BaBr2(100) on an In2O3(110) substrate, coincidence cell 2 by r2SCAN+rVV10 -> work of separation 0.653 J/m², shortest distance across 2.61 Å, interface dipole 1.04 eV
Ru2B3(10-10) on an YSi(010) substrate by r2SCAN+rVV10 -> work of separation 3.05 J/m², shortest distance across 2.07 Å, contact potential 2.64 eV
Cu(110) on a ZrTe3(001) substrate, coincidence cell 2 by r2SCAN+rVV10 -> work of separation 1.31 J/m², shortest distance across 2.56 Å, contact potential -0.441 eV
Ti2O(01-11) on a MgAs4(103) substrate by r2SCAN+rVV10 (remark: this method failed a lab check: work of separation) -> work of separation 2.32 J/m²
CuAl(001) on a Ni2B(101) substrate by r2SCAN+rVV10 -> work of separation 3.85 J/m², shortest distance across 2.20 Å, contact potential -0.973 eV
PtCoO2(0001) on a FeNi(101) substrate by r2SCAN+rVV10 -> work of separation 5.98 J/m², shortest distance across 2.37 Å, contact potential -0.00458 eV
I4/mmm VNi3(001) on P213 RuSi(100) by r2SCAN+rVV10 (remark: this method failed a lab check: work of separation) -> work of separation 4.78 J/m²
P63/mmc MnTe(11-20) on F-43m BP(110) by r2SCAN+rVV10 -> work of separation 0.782 J/m², shortest distance across 2.30 Å, interface dipole -0.506 eV
V3B2(201) on an AlAs(110) substrate by r2SCAN+rVV10 (remark: this method failed a lab check: work of separation) -> work of separation 2.41 J/m²
cubic TaN(100) on a NbC(100) substrate by r2SCAN+rVV10 -> work of separation 3.68 J/m², shortest distance across 2.20 Å, contact potential -0.581 eV
RbLuS2(10-11) on a CuGaS2(110) substrate by r2SCAN+rVV10 -> work of separation 0.304 J/m², shortest distance across 2.31 Å, interface dipole -2.02 eV
Hf3Al3C5(0001) on a bcc W(111) substrate by r2SCAN+rVV10 -> work of separation 3.51 J/m², shortest distance across 2.20 Å, contact potential -1.40 eV
MgAl2O4(110) on a SnO2(100) substrate by r2SCAN+rVV10 -> work of separation 1.93 J/m², shortest distance across 1.83 Å, interface dipole -0.417 eV
P63/mmc Al5C3N(0001) on R3m MoS2(0001) by r2SCAN+rVV10 -> work of separation 0.770 J/m², shortest distance across 2.60 Å, interface dipole -1.06 eV
monoclinic MoO2(010) on a rhombohedral Al2O3(0001) substrate by r2SCAN+rVV10 (remark: this method failed a lab check: work of separation) -> work of separation 0.683 J/m²
Hf(0001) on a Bi(01-12) substrate by r2SCAN+rVV10 -> work of separation 2.50 J/m², shortest distance across 3.03 Å, contact potential 0.578 eV
ScSb(100) on a TiSb2(110) substrate by r2SCAN+rVV10 -> work of separation 1.03 J/m², shortest distance across 2.81 Å, contact potential -0.493 eV
Fm-3m Ar(110) on Pbcn CaNb2O6(100), fit 4 by r2SCAN+rVV10 -> work of separation 0.155 J/m², shortest distance across 3.06 Å, interface dipole 0.260 eV
Na(110) on a Nb3Te(110) substrate by r2SCAN+rVV10 -> work of separation 1.17 J/m², shortest distance across 3.02 Å, contact potential -0.753 eV
Pbcn Rh2O3(100) on R-3c Ga2O3(01-12) by r2SCAN+rVV10 -> work of separation 3.58 J/m², shortest distance across 1.95 Å, interface dipole -0.380 eV
FeCo(110) on a Pb2O3(100) substrate by r2SCAN+rVV10 (remark: this method failed a lab check: work of separation) -> work of separation 2.58 J/m²
V2C(110) on a Cu(110) substrate, coincidence cell 2 by r2SCAN+rVV10 -> work of separation 4.46 J/m², shortest distance across 2.40 Å, contact potential -0.749 eV
LiC(112) on a BaF2(111) substrate by r2SCAN+rVV10 -> work of separation 0.757 J/m², shortest distance across 1.86 Å, interface dipole 1.37 eV
YN(100) on an InP(110) substrate by r2SCAN+rVV10 -> work of separation 0.677 J/m², shortest distance across 2.34 Å, interface dipole -1.64 eV